Computed values

With DFT (r2SCAN), we obtain for Y2In3Al3 (space group #47) a DOS(EF) of 0.38 per eV per atom. With r2SCAN with spin–orbit coupling, we obtain for phosphorus pentasulfide (space group #15) a r2SCAN gap with SOC of 1.83 eV.